First-principles data

compound & space group & system & functional & result \\
\hline
Zr3NbMoMnGe3 & P212121 & (010) surface & r2SCAN meta-GGA & surface energy γ 1.99 J m-2 \\
Ba₂BS₆ & P2₁/c & Cs_Ba defect & the study of a defect (r2SCAN+rVV10, against HSE06's band edges, with one trapped carrier's self-interaction removed) & dopant defect formation energy with E_F at the centre of the gap -0.03 eV \\
V₂W₂O₁₁ & P1̄ & - & r2SCAN meta-GGA & optical dielectric constant calculated with r2SCAN 5.03 \\
CuAu-ordered CuInTe₂ & P4̄m2 & face: (0 0 1) & r2SCAN+rVV10 & area-averaged γ of the equilibrium crystal shape (ECS) 0.48 J m-2; equilibrium morphology flatness 1.36; elongation of the crystal's equilibrium form 1; sphericity of the Wulff shape 0.91; formation energy ΔE_f for a 5 nm crystallite -0.212 eV per atom; {001} Wulff area fraction 15 % \\
RaHfS₃ & I4/mcm & - & r2SCAN+rVV10 & volume per atom 25.0 Å3/atom \\
HfTaB₄ & Immm & Hᵢ defect & r2SCAN meta-GGA & H–host binding energy for a single guest atom -2.34 eV; excess volume of the cell with one added H atom over the pristine cell 2.8 Å³; difference in total cell magnetic moment (with minus without one interstitial H atom) 0.00 Bohr magnetons \\
MoN₂ (111) & Fd3̄m & - & r2SCAN+rVV10 & surface energy γ 1.09 J m-2 \\
Mn₂InN & P6₃/mmc & - & r2SCAN meta-GGA & average vacancy-set energy 0.81 eV \\